Zr3Cu4Sn4 (Immm) by DFT-r2SCAN -> D_calc 8.14 g/cm3
La2MgIr3Ga4 (P-4m2) by DFT-r2SCAN (remark: elastically unstable) -> D_calc 9.82 g/cm3
CrSiO3 (C2/c) by r2SCAN+U -> D_calc 3.69 g/cm3
TiVO4 (P2/c) by r2SCAN+U -> D_calc 4.49 g/cm3
SrNiIrSi2 (I-4m2) by DFT-r2SCAN -> D_calc 7.56 g/cm3
Zn3GeF8 (Cm) by DFT-r2SCAN (remark: elastically unstable) -> D_calc 3.82 g/cm3
BaIn4F12 (Im-3m) by DFT-r2SCAN -> D_calc 4.25 g/cm3
NiIrPt6 (I4/mmm) by DFT-r2SCAN -> D_calc 20.1 g/cm3
ZnIn9Bi2 (P4/mmm) by DFT-r2SCAN -> D_calc 7.83 g/cm3
Ca8Ir2Ga (C2/m) by DFT-r2SCAN (remark: elastically unstable) -> D_calc 3.99 g/cm3
trizinc diantimonide (C2/m) by r2SCAN+rVV10 -> D_calc 5.91 g/cm3 [lab value: Zn3Sb2 (orthorhombic): density 6.33 g/cm³]
Te3Se (Cmmm) by r2SCAN+rVV10 -> D_calc 6.55 g/cm3
FePd4CuGa2 (P4/mmm) by DFT-r2SCAN (remark: elastically unstable) -> D_calc 10.2 g/cm3
strontium molybdate (C2/m) by DFT-r2SCAN -> D_calc 3.61 g/cm3 [lab value: SrMoO4 (I41/a): density 4.662 g/cm³ (298 K)]
matlockite-type CeOBr by r2SCAN+rVV10 -> D_calc 6.32 g/cm3
Au4Ga3Sn (Pmm2) by DFT-r2SCAN -> D_calc 12.2 g/cm3
Ag4Te3Se2 (C2/m) by r2SCAN+rVV10 -> D_calc 6.75 g/cm3
Ti5V8 (R-3m) by DFT-r2SCAN (remark: elastically unstable) -> D_calc 5.45 g/cm3
Ba2Pt4BiSb3 (P-4m2) by r2SCAN+rVV10 -> D_calc 11.1 g/cm3
NpAsTe (P2_1/m) by r2SCAN+rVV10 -> D_calc 9.34 g/cm3
Li5SbS3I2 (Pnnm) by DFT-r2SCAN -> D_calc 3.15 g/cm3
CsCu2Cl3 (Cmcm) by r2SCAN+rVV10 -> D_calc 4.11 g/cm3
BaCdV2O7 (Pnma) by DFT-r2SCAN -> D_calc 4.72 g/cm3
Zr6FeSi2 (P-62m) by DFT-r2SCAN -> D_calc 6.24 g/cm3
RhCuZn2 (Fm-3m) by DFT-r2SCAN (remark: elastically unstable) -> D_calc 9.56 g/cm3
Y2Pt4AuGa3 (P-4m2) by DFT-r2SCAN -> D_calc 12.2 g/cm3
Ba2AgAu7 (P-4m2) by DFT-r2SCAN -> D_calc 12 g/cm3
TiVMoO6 (P4_2nm) by r2SCAN+U -> D_calc 5.02 g/cm3
C32H32CuN2O10 (P-1) by r2SCAN+rVV10 -> D_calc 1.57 g/cm3
Ba3V(BO3)3 (R-3) by r2SCAN+U -> D_calc 4.98 g/cm3
AgPt2F11 (I4/mcm) by DFT-r2SCAN -> D_calc 5.76 g/cm3
CoPd5 (P-62m) by DFT-r2SCAN -> D_calc 11.3 g/cm3